{"formula": "Na₂O(111) (Fm3̄m) with a LuNbO₄(010) (C2/c) overlayer", "xc": "r2SCAN+rVV10 with HSE06 band edges", "valence band offset ΔEv (positive if lower in Na₂O) [eV]": -3.75, "conduction band offset ΔEc (positive if lower in Na₂O) [eV]": -2.14}
{"formula": "P3221 SiO2(10-10) on P63mc AlN(10-10), fit 2", "xc": "r2SCAN+rVV10 with HSE06 band edges", "valence band offset ΔEv (positive if lower in AlN) [eV]": -2.17, "conduction band offset ΔEc (positive if lower in AlN) [eV]": 0.0531}